Formula	Symmetry	System	Functional	Minimum chromium–boron separation r_min [Å]	k_stretch(Cr–B) for the nearest B [eV/Å²]	Cr–B distance (2nd to 4th nearest B atoms) [Å]	k_stretch(Cr–B) for the 2nd–4th closest B atoms to Cr [eV/Å²]	Cr-As bond length (6 nearest As atoms) [Å]	Stretching force constant between chromium and each of its 6 nearest arsenic atoms [eV/Å²]
cubic BAs	F-43m	interstitial Cr, neutral	DFT (r2SCAN)	2.08	3.6	2.10	3.6	2.49	6.4